Simulation summary

compound; symmetry; theory; result
Rh5Ir; P4/mmm, tetragonal; r2SCAN; "nearest neighbours (Rh–Rh) 2.68 Å; nearest neighbours (Rh–Ir) 2.69 Å"
RbAg2ZnF8; P-1, triclinic; r2SCAN; "nearest neighbours (Ag–F) 1.96 Å; nearest neighbours (Zn–F) 2.00 Å; nearest neighbours (Rb–F) 2.70 Å"
Y5Pt2As; I4/mcm, tetragonal; r2SCAN; "nearest neighbours (Y–Pt) 2.91 Å; nearest neighbours (Y–As) 3.22 Å"
C6H13N3O2S; P-1; r2SCAN+rVV10; "nearest neighbours (H–N) 1.02 Å; nearest neighbours (C–H) 1.09 Å; nearest neighbours (C–O) 1.23 Å; nearest neighbours (C–N) 1.32 Å; nearest neighbours (O–S) 1.51 Å"
Ti2RhPtGa2; P-6m2, hexagonal; r2SCAN; "nearest neighbours (Pt–Ga) 2.52 Å; nearest neighbours (Rh–Ga) 2.52 Å; nearest neighbours (Ti–Ti) 2.60 Å"
Zr9C4O2; P-3c1, trigonal; r2SCAN; "nearest neighbours (Zr–C) 2.28 Å; nearest neighbours (Zr–O) 2.32 Å"
Ta5Mo2; P-1, triclinic; r2SCAN; nearest neighbours (Ta–Mo) 2.72 Å
Rb3Ir2H9; P6_3/mmc, hexagonal; r2SCAN; "nearest neighbours (Ir–H) 1.61 Å; nearest neighbours (Rb–H) 2.96 Å"
Ca2Ir7Al12; P-6; r2SCAN; "nearest neighbours (Ir–Al) 2.45 Å; nearest neighbours (Ca–Al) 3.08 Å"
plutonium diantimonide; Cmce, orthorhombic; r2SCAN+rVV10; "nearest neighbours (Sb–Sb) 2.87 Å; nearest neighbours (Pu–Sb) 3.13 Å"
K4Sm3BiS8; R-3m; r2SCAN+rVV10; "nearest neighbours (Sm–S) 2.82 Å; nearest neighbours (Bi–S) 2.84 Å; nearest neighbours (K–S) 3.17 Å"
MgGa4Al3; Pmma, orthorhombic; r2SCAN; "nearest neighbours (Ga–Al) 2.79 Å; nearest neighbours (Mg–Ga) 2.88 Å"
Sc2VRu5Si2; P4/mbm, tetragonal; r2SCAN; "nearest neighbours (Ru–Si) 2.34 Å; nearest neighbours (V–Ru) 2.59 Å; nearest neighbours (Sc–Si) 2.73 Å"
Mg2AgGa3; Fmmm, orthorhombic; r2SCAN; "nearest neighbours (Ga–Ga) 2.52 Å; nearest neighbours (Ag–Ga) 2.58 Å; nearest neighbours (Mg–Ga) 2.99 Å; nearest neighbours (Mg–Ag) 3.01 Å"
KVO(AsO4); Pna2_1, orthorhombic; r2SCAN+U; "nearest neighbours (As–O) 1.67 Å; nearest neighbours (V–O) 1.67 Å; nearest neighbours (K–O) 2.66 Å"
KCd2P3O10; P2_1/m, monoclinic; r2SCAN; "nearest neighbours (P–O) 1.50 Å; nearest neighbours (Cd–O) 2.21 Å; nearest neighbours (K–O) 2.73 Å"
ScMgNiRh; P4mm; r2SCAN; "nearest neighbours (Mg–Ni) 2.68 Å; nearest neighbours (Mg–Rh) 2.71 Å; nearest neighbours (Sc–Ni) 2.71 Å"
FeCuGe; P4/nmm, tetragonal; r2SCAN; "nearest neighbours (Cu–Ge) 2.42 Å; nearest neighbours (Fe–Fe) 2.55 Å"
TlLa4Cl5; C2/m, monoclinic; r2SCAN+rVV10; "nearest neighbours (La–Cl) 2.88 Å; nearest neighbours (Tl–La) 3.11 Å"
La6Cu5Al; Cmmm, orthorhombic; r2SCAN; "nearest neighbours (La–Cu) 3.02 Å; nearest neighbours (La–Al) 3.24 Å"
Ba2U3S9; C2/c, monoclinic; r2SCAN+rVV10; "nearest neighbours (U–S) 2.59 Å; nearest neighbours (Ba–S) 3.15 Å"
CsTlGeS3; P-1, triclinic; r2SCAN+rVV10; "nearest neighbours (Ge–S) 2.17 Å; nearest neighbours (Tl–S) 2.94 Å; nearest neighbours (Cs–S) 3.47 Å"
Ba3Ag2PuO9; P-3m1, trigonal; r2SCAN; "nearest neighbours (Pu–O) 2.00 Å; nearest neighbours (Ag–O) 2.11 Å; nearest neighbours (Ba–O) 2.80 Å"
UNi2Ge2; I4/mmm, tetragonal; r2SCAN; "nearest neighbours (Ni–Ge) 2.35 Å; nearest neighbours (U–Ni) 3.14 Å"